First-principles data

## Sr4RhNbO8 (Cmmm), electrons
r2SCAN with spin–orbit coupling results
Seebeck coefficient at 600 K (doping 1e+18 per cm³): -560 μV/K
Seebeck coefficient at 600 K (doping 1e+19 per cm³): -362 μV/K
Seebeck coefficient at 600 K (doping 1e+20 per cm³): -166 μV/K
Seebeck coefficient at 600 K (doping 1e+21 per cm³): -32 μV/K

## Ag₂HgSnTe₂Se₂ (Fmm2), holes in the valence band
r2SCAN with spin–orbit coupling results
remark: The undoped crystal's own electrons and holes change the coefficient by 10 μV/K or more up to 10¹⁹ per cm³ at 300 K, up to 10²⁰ at 600 K and up to 10²⁰ at 900 K, and the second set's often at heavier doping and lower temperature too. Those values, of which some even have their sign reversed, hang on the overlap, and on giving electrons and holes the same relaxation time. r2SCAN can close a real gap. HSE06 gives these bands a gap of 0.12 eV
Seebeck coefficient at 600 K (doping 1e+18 per cm³): -32 μV/K
Seebeck coefficient at 600 K (doping 1e+19 per cm³): 7 μV/K
Seebeck coefficient at 600 K (doping 1e+20 per cm³): 160 μV/K
Seebeck coefficient at 600 K (doping 1e+21 per cm³): 92 μV/K

## Ga₂S₃ (gallium(III) sulfide) (Imm2), holes in the valence band
HSE06 with spin–orbit coupling results
Seebeck coefficient at 600 K (doping 1e+18 per cm³): 670 μV/K
Seebeck coefficient at 600 K (doping 1e+19 per cm³): 472 μV/K
Seebeck coefficient at 600 K (doping 1e+20 per cm³): 278 μV/K
Seebeck coefficient at 600 K (doping 1e+21 per cm³): 107 μV/K

## Ti₃SnO₈ (P2), n-type conduction
r2SCAN with spin–orbit coupling results
Seebeck coefficient at 600 K (doping 1e+18 per cm³): -678 μV/K
Seebeck coefficient at 600 K (doping 1e+19 per cm³): -480 μV/K
Seebeck coefficient at 600 K (doping 1e+20 per cm³): -287 μV/K
Seebeck coefficient at 600 K (doping 1e+21 per cm³): -126 μV/K

## MgZnSe₂ (Cm), holes in the valence band
r2SCAN with spin–orbit coupling results
Seebeck coefficient at 600 K (doping 1e+18 per cm³): 651 μV/K
Seebeck coefficient at 600 K (doping 1e+19 per cm³): 454 μV/K
Seebeck coefficient at 600 K (doping 1e+20 per cm³): 262 μV/K
Seebeck coefficient at 600 K (doping 1e+21 per cm³): 106 μV/K

## zinc-blende AlAs (F-43m), electrons
HSE06 with spin–orbit coupling results
Seebeck coefficient at 600 K (doping 1e+18 per cm³): -547 μV/K
Seebeck coefficient at 600 K (doping 1e+19 per cm³): -350 μV/K
Seebeck coefficient at 600 K (doping 1e+20 per cm³): -167 μV/K
Seebeck coefficient at 600 K (doping 1e+21 per cm³): -55 μV/K

## Sr6ScAl(BO3)6 (R-3), holes
r2SCAN with spin–orbit coupling results
remark: The holes are so heavy that they may hop rather than move in bands, which the calculation assumes
Seebeck coefficient at 600 K (doping 1e+18 per cm³): 842 μV/K
Seebeck coefficient at 600 K (doping 1e+19 per cm³): 644 μV/K
Seebeck coefficient at 600 K (doping 1e+20 per cm³): 445 μV/K
Seebeck coefficient at 600 K (doping 1e+21 per cm³): 246 μV/K

## Mg₄ZnSe₅ (R3m), n-type conduction
r2SCAN with spin–orbit coupling results
Seebeck coefficient at 600 K (doping 1e+18 per cm³): -392 μV/K
Seebeck coefficient at 600 K (doping 1e+19 per cm³): -204 μV/K
Seebeck coefficient at 600 K (doping 1e+20 per cm³): -59 μV/K

## BaZnF4 (Cmc21), electrons
r2SCAN with spin–orbit coupling results
Seebeck coefficient at 600 K (doping 1e+18 per cm³): -502 μV/K
Seebeck coefficient at 600 K (doping 1e+19 per cm³): -306 μV/K
Seebeck coefficient at 600 K (doping 1e+20 per cm³): -130 μV/K

## TlTbSe2 (R-3m), holes
HSE06 results
Seebeck coefficient at 600 K (doping 1e+18 per cm³): 421 μV/K
Seebeck coefficient at 600 K (doping 1e+19 per cm³): 230 μV/K
Seebeck coefficient at 600 K (doping 1e+20 per cm³): 83 μV/K

## Cu₂HgSnTe₂S₂ (C2), holes in the valence band
r2SCAN with spin–orbit coupling results
remark: The undoped crystal's own electrons and holes change the coefficient by 10 μV/K or more up to 10¹⁹ per cm³ at 300 K, up to 10²⁰ at 600 K and up to 10²⁰ at 900 K, and the second set's often at heavier doping and lower temperature too. Those values, of which some even have their sign reversed, hang on the gap, and on giving electrons and holes the same relaxation time. r2SCAN usually makes a gap too narrow. HSE06 gives these bands a gap of 0.51 eV
Seebeck coefficient at 600 K (doping 1e+18 per cm³): -92 μV/K
Seebeck coefficient at 600 K (doping 1e+19 per cm³): -1 μV/K
Seebeck coefficient at 600 K (doping 1e+20 per cm³): 214 μV/K
Seebeck coefficient at 600 K (doping 1e+21 per cm³): 111 μV/K

## Tl₂CdSnTe₄ (I4̄2m), holes in the valence band
HSE06 with spin–orbit coupling results
Seebeck coefficient at 600 K (doping 1e+18 per cm³): 480 μV/K
Seebeck coefficient at 600 K (doping 1e+19 per cm³): 290 μV/K
Seebeck coefficient at 600 K (doping 1e+20 per cm³): 118 μV/K
Seebeck coefficient at 600 K (doping 1e+21 per cm³): 50 μV/K

## AgCuHgSiS₄ (I4̄), n-type conduction
r2SCAN with spin–orbit coupling results
remark: The undoped crystal's own electrons and holes change the coefficient by 10 μV/K or more up to 10¹⁸ per cm³ at 900 K, and the second set's often at heavier doping and lower temperature too. Those values hang on the gap, and on giving electrons and holes the same relaxation time. r2SCAN usually makes a gap too narrow. HSE06 gives these bands a gap of 1.45 eV
Seebeck coefficient at 600 K (doping 1e+18 per cm³): -372 μV/K
Seebeck coefficient at 600 K (doping 1e+19 per cm³): -194 μV/K
Seebeck coefficient at 600 K (doping 1e+20 per cm³): -92 μV/K

## SrMgZnF6 (P-31c), holes
r2SCAN with spin–orbit coupling results
remark: The holes are so heavy that they may hop rather than move in bands, which the calculation assumes
Seebeck coefficient at 600 K (doping 1e+18 per cm³): 885 μV/K
Seebeck coefficient at 600 K (doping 1e+19 per cm³): 687 μV/K
Seebeck coefficient at 600 K (doping 1e+20 per cm³): 488 μV/K
Seebeck coefficient at 600 K (doping 1e+21 per cm³): 290 μV/K

## Ca₂AlF₇ (Pnma), holes in the valence band
r2SCAN with spin–orbit coupling results
remark: The holes are so heavy that they may hop rather than move in bands, which the calculation assumes
Seebeck coefficient at 600 K (doping 1e+18 per cm³): 834 μV/K
Seebeck coefficient at 600 K (doping 1e+19 per cm³): 635 μV/K
Seebeck coefficient at 600 K (doping 1e+20 per cm³): 437 μV/K
Seebeck coefficient at 600 K (doping 1e+21 per cm³): 237 μV/K

## MgBeS₂ (Cm), n-type conduction
r2SCAN with spin–orbit coupling results
Seebeck coefficient at 600 K (doping 1e+18 per cm³): -589 μV/K
Seebeck coefficient at 600 K (doping 1e+19 per cm³): -391 μV/K
Seebeck coefficient at 600 K (doping 1e+20 per cm³): -202 μV/K
Seebeck coefficient at 600 K (doping 1e+21 per cm³): -59 μV/K

## Cu₂InGaTe₄ (I4̄), holes in the valence band
r2SCAN with spin–orbit coupling results
remark: The undoped crystal's own electrons and holes change the coefficient by 10 μV/K or more up to 10¹⁸ per cm³ at 600 K and up to 10¹⁹ at 900 K, and the second set's often at heavier doping and lower temperature too. Those values, of which some even have their sign reversed, hang on the gap, and on giving electrons and holes the same relaxation time. r2SCAN usually makes a gap too narrow. HSE06 gives these bands a gap of 1.00 eV
Seebeck coefficient at 600 K (doping 1e+18 per cm³): 496 μV/K
Seebeck coefficient at 600 K (doping 1e+19 per cm³): 345 μV/K
Seebeck coefficient at 600 K (doping 1e+20 per cm³): 168 μV/K
Seebeck coefficient at 600 K (doping 1e+21 per cm³): 67 μV/K

## c-boron nitride, n-type conduction
r2SCAN with spin–orbit coupling results
Seebeck coefficient at 600 K (doping 1e+18 per cm³): -566 μV/K
Seebeck coefficient at 600 K (doping 1e+19 per cm³): -369 μV/K
Seebeck coefficient at 600 K (doping 1e+20 per cm³): -182 μV/K
Seebeck coefficient at 600 K (doping 1e+21 per cm³): -53 μV/K

## Sr₃Zr₂O₇ (I4/mmm), holes in the valence band
HSE06 with spin–orbit coupling results
Seebeck coefficient at 600 K (doping 1e+18 per cm³): 730 μV/K
Seebeck coefficient at 600 K (doping 1e+19 per cm³): 532 μV/K
Seebeck coefficient at 600 K (doping 1e+20 per cm³): 338 μV/K
Seebeck coefficient at 600 K (doping 1e+21 per cm³): 168 μV/K

## Cs₂NaAsO₄ (P2₁/m), n-type conduction
HSE06 with spin–orbit coupling results
Seebeck coefficient at 600 K (doping 1e+18 per cm³): -466 μV/K
Seebeck coefficient at 600 K (doping 1e+19 per cm³): -272 μV/K
Seebeck coefficient at 600 K (doping 1e+20 per cm³): -105 μV/K

## Mg₆SnO₈ (Fm3̄m), n-type conduction
r2SCAN with spin–orbit coupling results
Seebeck coefficient at 600 K (doping 1e+18 per cm³): -454 μV/K
Seebeck coefficient at 600 K (doping 1e+19 per cm³): -260 μV/K
Seebeck coefficient at 600 K (doping 1e+20 per cm³): -97 μV/K

## YScTeO6 (P-31c), electrons
r2SCAN with spin–orbit coupling results
Seebeck coefficient at 600 K (doping 1e+18 per cm³): -743 μV/K
Seebeck coefficient at 600 K (doping 1e+19 per cm³): -545 μV/K
Seebeck coefficient at 600 K (doping 1e+20 per cm³): -348 μV/K
Seebeck coefficient at 600 K (doping 1e+21 per cm³): -161 μV/K

## CaLaON (P4/mmm), n-type conduction
r2SCAN with spin–orbit coupling results
remark: The undoped crystal's own electrons and holes change the coefficient by 10 μV/K or more up to 10¹⁹ per cm³ at 600 K and up to 10¹⁹ at 900 K, and the second set's often at heavier doping and lower temperature too. Those values hang on the gap, and on giving electrons and holes the same relaxation time. r2SCAN usually makes a gap too narrow. HSE06 gives these bands a gap of 0.90 eV
Seebeck coefficient at 600 K (doping 1e+18 per cm³): -158 μV/K
Seebeck coefficient at 600 K (doping 1e+19 per cm³): -281 μV/K
Seebeck coefficient at 600 K (doping 1e+20 per cm³): -142 μV/K
Seebeck coefficient at 600 K (doping 1e+21 per cm³): -64 μV/K

## CaMgP₂O₇ (calcium magnesium pyrophosphate) (P1̄), n-type conduction
HSE06 with spin–orbit coupling results
Seebeck coefficient at 600 K (doping 1e+18 per cm³): -493 μV/K
Seebeck coefficient at 600 K (doping 1e+19 per cm³): -298 μV/K
Seebeck coefficient at 600 K (doping 1e+20 per cm³): -123 μV/K

## NH4Ge3O4(BO4) (P-1), electrons
r2SCAN with spin–orbit coupling results
Seebeck coefficient at 600 K (doping 1e+18 per cm³): -494 μV/K
Seebeck coefficient at 600 K (doping 1e+19 per cm³): -298 μV/K
Seebeck coefficient at 600 K (doping 1e+20 per cm³): -125 μV/K

## CuMg₂AlSe₄ (I4̄2m), n-type conduction
r2SCAN with spin–orbit coupling results
Seebeck coefficient at 600 K (doping 1e+18 per cm³): -370 μV/K
Seebeck coefficient at 600 K (doping 1e+19 per cm³): -184 μV/K
Seebeck coefficient at 600 K (doping 1e+20 per cm³): -59 μV/K

## Rb₃HSe₂O₈ (trirubidium hydrogen diselenate) (C2/c), holes in the valence band
HSE06 with spin–orbit coupling results
remark: The holes are so heavy that they may hop rather than move in bands, which the calculation assumes
Seebeck coefficient at 600 K (doping 1e+18 per cm³): 796 μV/K
Seebeck coefficient at 600 K (doping 1e+19 per cm³): 597 μV/K
Seebeck coefficient at 600 K (doping 1e+20 per cm³): 399 μV/K
Seebeck coefficient at 600 K (doping 1e+21 per cm³): 205 μV/K

## BaCaMgSb₂ (Cmc2₁), holes in the valence band
r2SCAN with spin–orbit coupling results
remark: The undoped crystal's own electrons and holes change the coefficient by 10 μV/K or more up to 10¹⁸ per cm³ at 600 K and up to 10¹⁹ at 900 K, and the second set's often at heavier doping and lower temperature too. Those values hang on the gap, and on giving electrons and holes the same relaxation time. r2SCAN usually makes a gap too narrow. HSE06 gives these bands a gap of 0.64 eV
Seebeck coefficient at 600 K (doping 1e+18 per cm³): 428 μV/K
Seebeck coefficient at 600 K (doping 1e+19 per cm³): 271 μV/K
Seebeck coefficient at 600 K (doping 1e+20 per cm³): 118 μV/K
Seebeck coefficient at 600 K (doping 1e+21 per cm³): 45 μV/K

## Cs₂LiAl₃F₁₂ (R3̄m), n-type conduction
r2SCAN with spin–orbit coupling results
Seebeck coefficient at 600 K (doping 1e+18 per cm³): -495 μV/K
Seebeck coefficient at 600 K (doping 1e+19 per cm³): -300 μV/K
Seebeck coefficient at 600 K (doping 1e+20 per cm³): -125 μV/K

## Bi₂GeSe₄ (R3m), n-type conduction
HSE06 with spin–orbit coupling results
Seebeck coefficient at 600 K (doping 1e+18 per cm³): 25 μV/K
Seebeck coefficient at 600 K (doping 1e+19 per cm³): 3 μV/K
Seebeck coefficient at 600 K (doping 1e+20 per cm³): -100 μV/K
Seebeck coefficient at 600 K (doping 1e+21 per cm³): -70 μV/K

## Ba3Ca2Si2N6 (C2/c), holes
HSE06 with spin–orbit coupling results
Seebeck coefficient at 600 K (doping 1e+18 per cm³): 678 μV/K
Seebeck coefficient at 600 K (doping 1e+19 per cm³): 480 μV/K
Seebeck coefficient at 600 K (doping 1e+20 per cm³): 284 μV/K
Seebeck coefficient at 600 K (doping 1e+21 per cm³): 111 μV/K

## La2ScTaO7 (Imma), electrons
r2SCAN with spin–orbit coupling results
Seebeck coefficient at 600 K (doping 1e+18 per cm³): -701 μV/K
Seebeck coefficient at 600 K (doping 1e+19 per cm³): -502 μV/K
Seebeck coefficient at 600 K (doping 1e+20 per cm³): -305 μV/K
Seebeck coefficient at 600 K (doping 1e+21 per cm³): -113 μV/K